titanium monosilicide (space group Cmmm); PET-OMat-S (machine-learned potential); lowest optical-branch frequency at the BZ center (negative for an imaginary mode): 143.7 cm-1
MgZnO₂ (space group P3m1), biaxially strained by +1% in the (0001) plane; PBEsol+D3; lowest optical-branch frequency at the BZ center (negative for an imaginary mode): 131.3 cm-1
WMo (space group Cmmm), uniaxial strain ε = +1.5% along [001]; MACE-MPA-0 (machine-learned potential); lowest optical-branch frequency at the BZ center (negative for an imaginary mode): 147.6 cm-1
CdZn₃S₃Te (space group P3m1); DFT (PBEsol); lowest optical-branch frequency at the BZ center (negative for an imaginary mode): 36.87 cm-1
CdMgS₂ (space group P3m1); r2SCAN+rVV10; lowest optical-branch frequency at the BZ center (negative for an imaginary mode): 62.10 cm-1
LaAgOSe (space group P3m1); MACE-MPA-0 (machine-learned potential) (remark: doubtful); lowest optical-branch frequency at the BZ center (negative for an imaginary mode): 21.55 cm-1
Ga₅AlPAs₅ (space group P3m1); GFN1-xTB (tight binding); lowest optical-branch frequency at the BZ center (negative for an imaginary mode): 32.31 cm-1
Hg2BiI (space group P3m1); SevenNet-0 (machine-learned potential); lowest optical-branch frequency at the BZ center (negative for an imaginary mode): 15.90 cm-1